- tetragonal Mn₂SnSe₄ (I4̄2m), same cell size and shape as Mn₂GeSe₄: PBEsol shear sound speed (polycrystalline) 1.665 km s⁻¹, elastic Debye temperature θD 192.8 K
- orthorhombic RuCoPtPd (Pmmm): LDA N(E) within ~0.2 eV of EF 1.593 states/eV per atom, ⟨vF⟩ 3.009 10⁵ m/s, spin polarization near EF -11.66 %, maximum atom-resolved spin moment 1.350 μ_B
- fcc Cu: SevenNet-l3i5 (machine-learned potential) VRH shear modulus G 40.26 GPa, E_Hill 111.2 GPa, C11 182.6 GPa, C12 141.8 GPa, C44 63.27 GPa, VRH Poisson's ratio 0.381 [measured: shear modulus = 48.3 GPa (293 K, isotropic aggregate), Young's modulus = 125 GPa (fcc), C11 = 168 GPa (single crystal, 300 K), C12 = 123.9 GPa (single crystal, 293 K, adiabatic), C44 = 75.3 GPa (cubic, single crystal, 298 K, adiabatic), Poisson's ratio = 0.343 (A1 (fcc))]
- tetragonal Cs₂TeCl₄Br₂ (I4/mmm): PET-MAD-S 1.6 (machine-learned potential) bulk modulus B0 12 GPa
- tetragonal W₈Co (I4/mmm), same cell size and shape as V₈Co: r2SCAN total magnetic moment per atom 0.26 μ_B/atom
- rhombohedral Hf₅Al₂N₃ (R3̄m), under uniaxial strain of +1% in the [112̄0] direction, other dimensions fixed: r2SCAN N(E) within ~0.2 eV of EF 0.317 states/eV per atom, E_strain 1.613 meV per atom, tension-positive uniaxial stress 3.476 GPa
- orthorhombic ordered Hf₁.₅Zr₂.₅Zn (Amm2): PET-OMat-S (machine-learned potential) formation energy from the elements -0.09 eV/atom
- orthorhombic Ag₂PdSe₂ (Cmc2₁): PBEsol formation energy from the elements -0.15 eV/atom